Computed values

Q: What does B3LYP-D4/C-PCM give for the second intermediate along the pathway by which H3PO4 breaks the Si–O bond of SiF3-OSi(OSiH3)3 (a cluster representing SiO2) in water (3 further explicit waters, etchant at 1 mol/L, associative path; at this point: adduct)?
A: The distance between the central Si and the leaving O is 1.897 angstrom.

Task: estimate the optB88-vdW//rev-vdW-DF2 result for the surface reaction Ni(CH2CHCH2)(ads) + H(ads) → Ni(ads) + CH3CHCH2(ads) on NiAl(110), Al/Ni-terminated (remark: the same calculation in rev-vdW-DF2 missed its lab check; the saddle is only one stage's, and another may be higher; DFT didn't follow the whole path).
Answer: activation barrier with respect to the separately adsorbed reactants 1.09 eV